DFT results

SrCaNCl (space group R-3m, rhombohedral) by r2SCAN+D4 => lowest optical phonon at the zone centre (negative if imaginary) 55.81 cm⁻¹, mean electronic relative permittivity 4.325, long-wavelength refractive index (mean over directions) 2.080, birefringence (extraordinary less ordinary index) -0.089
Cs4NaLi3Se4 (space group I-42m) by DFT (LDA) => hole mass (harmonic mean over directions) 0.908 m_e, energy of mixing from CsNaSe and CsLiSe in the P4/nmm structure 10.13 meV/atom
Ta2W2Ir (space group I4/mmm) by optB88-vdW => density of states within about 0.2 eV of the Fermi level 0.780 states/eV per atom
orthorhombic TaMoRu2Au2 (space group No. 38) by MACE-MPA-0 (machine-learned potential) => volume 16.1 Å³ per atom